How well do first-principles methods describe perovskite KBiO3?

Lattice constant a: measured: 4.229 Å (cubic perovskite, high-pressure synthesised) | calculated: DFT (PBE) 4.279 Å; DFT (PBEsol) 4.218 Å